Calculated properties

1. additional Cl atom in a-Ti$_{35}$Si$_{22}$N$_{43}$, in one cell, at the highest saddle of the easiest endless path, with nearby atoms Si 2.52, Ti 2.54, N 2.60, Si 2.61, Ti 2.61, Ti 2.62, N 2.64, N 2.81, N 2.87, Ti 3.02 Å away, without zero-point energy: PBEsol on rescaled r2SCAN geometries (remark: not checked against measurements; the chain of hops may not join up in DFT; for H in metallic glasses such barriers are mostly above the measured ones; a learned potential made the glass) activation energy of permeation (per atom, from Cl2 gas) 1.37 eV
2. an extra Cl atom in amorphous WN, in one cell, at the highest saddle of the easiest endless path, with nearby atoms W 2.18, N 2.28, W 2.41, W 2.68 Å away, without zero-point energy: DFT (r2SCAN) (remark: not checked against measurements; for H in metallic glasses such barriers are mostly above the measured ones; a learned potential made the glass) activation energy of permeation (per atom, from Cl2 gas) 4.99 eV
3. additional O atom in a-Ta$_{50}$C$_{25}$N$_{25}$, averaged over structural models, ZPE neglected: DFT (r2SCAN) (remark: not checked against measurements; a saddle's energy may be too low, if the glass itself settled; for H in metallic glasses such barriers are mostly above the measured ones; a learned potential made the glass) activation energy of permeation (per atom, from triplet O2 gas) -1.44 eV
4. an extra H atom in amorphous Ni50Zr50, in one cell, at the highest saddle of the easiest endless path, with nearby atoms Ni 1.57, Zr 2.03, Zr 2.10 Å away, without zero-point energy: DFT (r2SCAN) (remark: this method missed its lab check on diffusion barriers; for H in metallic glasses such barriers are mostly above the measured ones; a learned potential made the glass) activation energy of permeation (per atom, from H2 gas) -0.14 eV, activation energy of diffusion 0.69 eV
5. additional F atom in a-Ta$_2$N, averaged over structural models, ZPE neglected: RPBE on rescaled r2SCAN geometries (remark: not checked against measurements; a cell of the glass isn't fully settled; for H in metallic glasses such barriers are mostly above the measured ones; a learned potential made the glass) activation energy of permeation (per atom, from F2 gas) -0.54 eV
6. additional O atom in a-Ir$_{45}$Ta$_{55}$, averaged over structural models, ZPE neglected: DFT (r2SCAN) (remark: not checked against measurements; for H in metallic glasses such barriers are mostly above the measured ones; a learned potential made the glass) activation energy of permeation (per atom, from triplet O2 gas) -1.51 eV
7. additional H atom in a-Ti$_{60}$Ni$_{40}$, in one cell, at the highest saddle of the easiest endless path, with nearby atoms Ni 1.63, Ni 1.65, Ti 1.93, Ti 2.22, Ti 2.32 Å away, without zero-point energy: DFT (r2SCAN) (remark: this method missed its lab check on diffusion barriers; for H in metallic glasses such barriers are mostly above the measured ones; a learned potential made the glass) activation energy of permeation (per atom, from H2 gas) -0.09 eV, activation energy of diffusion 0.70 eV
8. additional Cl atom in a-Ru$_{50}$Ta$_{50}$, in one cell, at the highest saddle of the easiest endless path, with nearby atoms Ta 2.32, Ta 2.33, Ru 2.48, Ta 2.48, Ru 2.59, Ta 2.71 Å away, without zero-point energy: PBEsol on rescaled r2SCAN geometries (remark: not checked against measurements; for H in metallic glasses such barriers are mostly above the measured ones; a learned potential made the glass) activation energy of permeation (per atom, from Cl2 gas) 2.70 eV, activation energy of diffusion 2.08 eV